DFT results

We ran HSE06 ΔSCF on r²SCAN+rVV10 geometries on a surface Zn atom (bonded to 2 F and O, and to N of the adsorbate; 0.2 Å below the adsorbate-free surface's top heavy atom) beside intact adsorbed aniline on wurtzite ZnO(10-10) fluorinated to 11.9 F/nm² (surface concentration Γ = 0.75 nm⁻²) (remark: its lab check passed, but had no case like this; the surface is metastable, as it has a lower form; a bond of the surface opens) and found that its XPS chemical shift of Zn 2p3/2 from the substrate component is 0.76 eV.